Calculated properties

formula; case; theory; remark; IR band intensity per simulation cell (electric field along the surface normal) [km/mol]
α-cristobalite SiO2(101) with 4.9 single silanols per nm²; "band of the O-H stretch of weakly hydrogen-bonded OH bonded to Si (the 3rd highest in wavenumber of 3 such; one mode per cell) at the reacting site after the step O-H* + HfI4 → O-HfI3* + HI, 1.6 nm² cell"; HSE06-D3(BJ); "not checked against measurements; the product may have lower forms"; 130